Simulation summary

With SevenNet-l3i5 (machine-learned potential), we obtain for Cd6 Ni1 in R3̄ a volume of 20.2 Å³ per atom.
Calculations on As1 Ta1 Te1 in P4/nmm with r2SCAN yield a density of states N(E) averaged over approximately EF ± 0.2 eV of 0.576 states/eV per atom.
Calculations on Hg1 Mg2 S4 Zn1 in Cm with PBEsol yield a calculated minimum direct band gap of 1.296 eV.
Calculations on bcc Ar in Im-3m with PBEsol+D3(BJ) yield a volume of 38.3 Å³ per atom.
Calculations on Ag3 Pt2 Y3 in P6̄2m with SevenNet-0 (machine-learned potential) yield a lowest optical phonon frequency at Γ (imaginary shown as negative) of 51.23 1/cm.
Calculations on ZnSnSSe in P63mc with MS0 yield a me* of 0.45 m0.
With PBEsol+D3, we obtain for oxygen (O) in P4₁2₁2 (6 GPa) a largest local spin magnetic moment μ_spin of 0.972 Bohr magnetons.
Calculations on RbOsOBr4 in C2/m (on the lattice of KOsOBr4) with rev-vdW-DF2 (remark: doubtful: the average over energy may be far from the value at the Fermi level itself, and can even change the other way) yield a density of states N(E) averaged over approximately EF ± 0.2 eV of 0.933 states/eV per atom.